Within TPSS, SrLiSn in P6_3/mmc (+1% isotropic strain within the (0001) plane) (remark: doubtful) is found to have a DOS near EF (about ±0.4 eV) of 0.225 states/eV per atom.

Sb2AlP2As in P3m1 was studied in MACE-MPA-0+D3(BJ) (machine-learned potential) (remark: doubtful: it relaxed to a cell whose proportions differ from the given one's by over 8%; without LO-TO splitting), where its highest optical phonon frequency at Γ equals 422 cm^-1.

Ge2Y2Te5 in P-3m1 was studied in PET-OMat-S (machine-learned potential), where its formation energy equals -0.77 eV atom⁻¹.

6H-ZnS (-0.8% isotropic strain within the (0001) plane) was studied in PET-OMat-S (machine-learned potential), where its ΔE vs. the undeformed cell equals 1.228 meV per atom and its ⟨σ∥⟩ (tension positive) equals -1.224 GPa.

TaNb2WRu2 in P4mm (+0.75% isotropic strain within the (110) plane) was studied in DFT-r2SCAN, where its lattice parameter along the a axis equals 3.190 Å, its length of lattice vector c equals 9.596 Å, its D_calc equals 12.80 g/cc, its average nearest-neighbor distance equals 2.733 Å, its shortest Ru–neighbor distance in the first coordination shell equals 2.714 Å and its longest Ru bond length in the first coordination shell equals 3.249 Å.

Within DFT-r2SCAN, Pb4SeS3 in P4/mmm (remark: doubtful: it includes the strain energy of another functional's geometry) is found to have a formation energy of -0.67 eV atom⁻¹.

Within DFT-PBE, α-CdSO4 in Pmn21 (+3% biaxial strain in the (001) plane) is found to have a frequency of the lowest Γ-point optical mode (negative values denote imaginary frequencies) of 61.30 cm^-1.

SrCuFeO3 in P2/m was studied in DFT-r2SCAN, where its largest single-site spin moment (m_max) equals 2.762 Bohr magnetons.

Ga2AlPAs2 in P3m1 (uniaxially strained by +2.4% along [0001]) was studied in PW91, where its volume equals 23.1 Å^3/atom.

CaSrO4 in I422 was studied in DFT-HSE06, where its calculated band gap equals 4.62 eV.

Within DFT-PBEsol, PtCu in P4/mmm is found to have a volume of 13.3 Å^3/atom.

Within DFT-r2SCAN, Ga5AlP3As3 in Cm is found to have a calculated band gap of 1.55 eV.

ZrSi2N4 in Pm (uniaxially strained by -2% along [100]) was studied in PBE0, where its calculated band gap equals 4.02 eV.

TiNiSi2 in P4/mmm (+2.4% axial strain along [001] at fixed cross-section) was studied in DFT-PBE, where its DOS near EF (about ±0.2 eV) equals 0.520 states/eV per atom, its avg. Fermi velocity vF equals 4.056 10⁵ m/s, its ΔE vs. the undeformed cell equals 5.758 meV per atom and its uniaxial stress (tension positive) equals 5.766 GPa.

Within DFT-PBEsol, Hf3TiAl2C2 in P-3m1 (+1.5% biaxial strain in the (0001) plane) is found to have a DOS near EF (about ±0.4 eV) of 0.337 states/eV per atom, a ΔE vs. the undeformed cell of 7.218 meV per atom and a ⟨σ∥⟩ (tension positive) of 4.853 GPa.

FeSi in Fm-3m was studied in revPBE (remark: not the ground state), where its DOS near EF (about ±0.2 eV) equals 1.382 states/eV per atom, its avg. Fermi velocity vF equals 2.578 10⁵ m/s, its degree of spin polarisation around EF equals -63.07 % and its largest single-site spin moment (m_max) equals 1.228 Bohr magnetons.